[r2SCAN+rVV10] Q³ α-cristobalite SiO₂(101) surface (4.9 SiOH nm⁻²), band of the Si-O stretch of OH bonded to Hf and Si (mixed with the torsion of OH bonded to Si; 2 modes per cell) at the reacting site before the step Hf-O-H* + SiH3(NiPr2) → Hf-O-SiH3* + HNiPr2 (earlier: HfCl4 binds at O-H and loses Cl as HCl, then H2O replaces the grafted group's Cl with OH, releasing HCl (three times)), in-plane cell area of 1.6 nm² (remark: not checked against measurements): per-cell infrared absorption intensity for light polarized normal to the surface = 44 km/mol